First-principles data

HSE06-D3(BJ)//r2SCAN+rVV10 with a CCSD(T) cluster correction gives the reaction O-SnCl3* + H2O → O-SnCl2(OH)* + HCl (co-reactant's ligand exchange; following O-H* + SnCl4 → O-SnCl3* + HCl; the grafted Sn is bonded to one O of the surface) on α-cristobalite SiO2(101) with a single-silanol density of 4.9 nm⁻² (1.63 nm² surface cell) (remark: not checked against measurements) an adsorption energy before reaction (negative if bound) of -1.00 eV, a reaction energy (from the separated reactants to the separated products) of 0.31 eV, a reaction energy (from the separated reactants to the adsorbed products, before desorption) of -0.10 eV and a desorption energy of the gaseous product of 0.41 eV.
r2SCAN+rVV10 predicts that the etch step Cl2(g) → Cl (on a further Ge) + Cl (on the site's own Ge), with the surface's Ge-Ge and Ge-Ge parted, and Ge-H formed (the first reaction of Cl2 near the Ge-Ge chain bond of (*Ge)(*GeH)2GeH) on Ge(110), with one H on each top Ge atom (1.36 nm² cell) (remark: not checked against measurements) has an adsorption energy before reaction (negative if bound) of -0.23 eV and a reaction energy (from the separated reactants to the product) of -1.23 eV.